DFT results

With rev-vdW-DF2, we obtain for atomic H adsorbed on Si-terminated tetragonal WSi2(112) precovered with 14.5 Si per nm² (1.24 nm² cell) (remark: the surface itself rearranges; the search may have missed a lower arrangement of the layer) a total net Bader charge summed over the adsorbate atoms of -0.62 e, a work function change upon adsorption, ΔΦ of -0.02 eV and a largest harmonic frequency of the adsorbed species of 2045 1/cm.
With PBEsol on rescaled r2SCAN geometries, we obtain for a free-standing 1.06 nm thick (100) film of TiN (Fm-3m) (5 atomic layers, with 5.6 N atoms/nm² adsorbed in an ordered layer on the top face, 300 K, current along [001]) (remark: not checked against measurements) a Sharvin conductance per unit width with EF shifted by -0.2 eV of 12.4 G₀/nm, a Sharvin conductance per unit width with EF shifted by -0.1 eV of 13.2 G₀/nm, a Sharvin conductance per unit width with EF shifted by +0.1 eV of 13.9 G₀/nm and a Sharvin conductance per unit width with EF shifted by +0.2 eV of 14.1 G₀/nm.